Simulation summary

Task: estimate the RPBE result for intragranular diffusion of O in bulk Ir (remark: the same calculation in r2SCAN missed its lab check).
Answer: ΔE$_{sub}$ of O relative to the most stable O state there 0.00 eV and energy of O in the interstitial position above its ground-state configuration there 0.42 eV

Task: estimate the RPBE result for oxygen diffusion along the [-111]-tilt Σ13 (431) symmetric grain boundary in bcc W (remark: the same calculation in r2SCAN missed its lab check).
Answer: ΔE$_{sub}$ of O relative to the most stable O state there 0.90 eV and energy of O in the interstitial position above its ground-state configuration there 0.00 eV

Task: estimate the RPBE result for O diffusion along the Σ17 (530)[001] symmetric tilt grain boundary in bcc Mo (remark: the same calculation in r2SCAN missed its lab check).
Answer: ΔE$_{sub}$ of O relative to the most stable O state there 0.86 eV and energy of O in the interstitial position above its ground-state configuration there 0.00 eV

Task: estimate the r2SCAN meta-GGA result for O diffusion along the coincidence interface of Rh(111) with N-terminated wurtzite AlN(000-1) (lattices matched 4:3 by surface cells, in-plane rotation 30°, AlN lattice strained to fit by -0.1% and -0.1%) (remark: this method missed its lab check; an idealized interface).
Answer: ΔE$_{sub}$ of O relative to the most stable O state there 0.00 eV